Computed values

1. Ga₂In₂S₅Se in No. 5, neutral S monovacancy (site 1 of 3), simulation box of 30 atoms: PBE0 calculated maximum gap around the Fermi energy 1.888 eV, calculated highest occupied to lowest unoccupied eigenvalue gap 1.888 eV
2. CuRb₂Cl₂Br₂ in No. 14, Ga at the Cu position, 1/4 substitution: PBEsol+D3(BJ) (remark: doubtful) net spin magnetisation per cell 0.000 μ_B, maximum local spin moment 0.000 μ_B
3. VMo2CrO6 in R3: HSEsol (remark: doubtful) calculated highest occupied to lowest unoccupied eigenvalue gap 0.195 eV, maximum local spin moment 2.403 μ_B
4. FeCuSr₂O₃S in No. 129, Y at the Sr position (9-fold site), Y doping level: 25%: GGA-PBEsol DOS within ~0.4 eV of EF 0.299 states/eV per atom, degree of spin polarisation around EF -60.90 %, net spin magnetisation per cell 6.71 μ_B, maximum local spin moment 2.766 μ_B
5. Ni6SiS2 in I4mm, (100) surface, 6.9 Å film: r²SCAN calculated VBM–CBM gap 0.00 eV
6. PtSnS₄ in No. 164, neutral H interstitial, simulation box of 36 atoms: rev-vdW-DF2 (remark: doubtful) net spin magnetisation per cell 0.004 μ_B, maximum local spin moment 0.000 μ_B
7. Ga₃InSb₄ in No. 6, neutral Sb monovacancy (site 2 of 4), pure-element reservoirs, 32-atom supercell: r2SCAN-L (remark: doubtful: it includes the strain energy of another functional's geometry) defect formation enthalpy ΔHf 2.37 eV
8. CrV₅ in No. 194, (101̄0) face, 4.3 Å slab: r2SCAN+rVV10 γ_surf 2.99 J/m^2